## BaCa2S3 in P-3m1, #164, conduction electrons
HSE06+SOC results
maximum PF/τ at 300 K: 10 ×10¹⁰ W/(m K² s)
maximum PF/τ at 600 K: 28 ×10¹⁰ W/(m K² s)
maximum PF/τ at 900 K: 49 ×10¹⁰ W/(m K² s)

## BaPb in Cmcm
HSE06+SOC results
σ_aa/τ at zero doping and T = 300 K: 90 ×10¹⁸ per Ω m s
σ_aa/τ at zero doping and T = 600 K: 90 ×10¹⁸ per Ω m s
σ_aa/τ at zero doping and T = 900 K: 91 ×10¹⁸ per Ω m s
intrinsic electrical conductivity in the b direction divided by the relaxation time at 300 K: 23 ×10¹⁸ per Ω m s
intrinsic electrical conductivity in the b direction divided by the relaxation time at 600 K: 24 ×10¹⁸ per Ω m s
intrinsic electrical conductivity in the b direction divided by the relaxation time at 900 K: 26 ×10¹⁸ per Ω m s